| Formula | Case | Method | Remark | out-of-plane polar displacement of cations relative to anions in cation layer 13 [angstrom] | out-of-plane polar displacement of cations relative to anions in cation layer 14 [angstrom] | out-of-plane polar displacement of cations relative to anions in cation layer 15 [angstrom] | out-of-plane polar displacement of cations relative to anions in cation layer 16 [angstrom] |
|---|---|---|---|---|---|---|---|
| TiN(001)/P4mm-PbZr0.5Ti0.5O3(001)/TiN(001) capacitor under short-circuit boundary conditions | 16 cation planes thick, ending in (Zr,Ti)O2 below and PbO above, ordered alloy, rock-salt TiN strained to fit the film, abrupt single-domain model, polarized away from the top interface, planes counted from the interface that the polarization points away from | r2SCAN+rVV10 | not checked against measurements; the electrode is strained by up to 5.5% | 0.43 | 0.28 | 0.39 | 0.10 |
| a shorted capacitor of tetragonal (P4mm) KNbO3 (001) between Ir(001) electrodes | 16 cation planes thick, ending in NbO2 below and KO above, fcc Ir strained to fit the film, abrupt single-domain model, polarized toward the top interface, planes counted from the interface that the polarization points away from | r2SCAN+rVV10 | not checked against measurements | 0.15 | 0.07 | 0.18 | -0.25 |